ruthenium thermal ALD on the Ru(0001) surface by alternating Ru(CH₂CHCHCH₂)(CO)₃ and O₃ pulses (doses: 10 Pa for 2 s then 100 Pa for 10 s, with 5 s purges) was studied in a mean-field microkinetic model on rev-vdW-DF2 (worse than guessing on published processes) (remark: this model missed its lab check; the precursor already loosens a ligand as it lands; the model has no sink for the precursor's carbon, so any that stays limits growth; no sign that the precursor is stable; rests on which adsorbates are assumed to crowd each other; the precursor may go on decomposing, so the real window may end far lower; the film may be impure), where its highest temperature of the ALD window, scanned from 50 to 400 °C equals 400 °C.
Within a mean-field microkinetic model on r2SCAN+rVV10//rev-vdW-DF2 (worse than guessing on published processes), thermal Rh ALD (precursor: Rh(C₂H₄)₂(acac), reactant: N₂H₄, substrate: Rh(211)) (doses: 10 Pa for 2 s then 100 Pa for 10 s, with 5 s purges, acac: acetylacetonate) (remark: this model missed its lab check; every site acts as a step edge in the model; the model has no sink for the precursor's carbon, so any that stays limits growth; no sign that the precursor is stable; the slab's lower magnetic state isn't used) is found to have a highest temperature of the ALD window, scanned from 50 to 400 °C of 400 °C.
Within a mean-field microkinetic model on rev-vdW-DF2 (worse than guessing on published processes), thermal ALD of Ir on Ir(211) from Ir(MeCp)(cod), then O2 (doses: 10 Pa for 2 s then 100 Pa for 10 s, with 5 s purges, cod: 1,5-cyclooctadiene) (remark: this model missed its lab check; every site acts as a step edge in the model; the precursor already loosens a ligand as it lands; the model has no sink for the precursor's carbon, so any that stays limits growth; no sign that the precursor is stable; rests on which adsorbates are assumed to crowd each other; the precursor may go on decomposing, so the real window may end far lower; the film may be impure; the window has gaps; near this end, the outcome rests on a by-product's vapour pressure, which is very unsure; near this end, etching may be this functional's error) is found to have a highest temperature of the ALD window, scanned from 50 to 400 °C of 350 °C.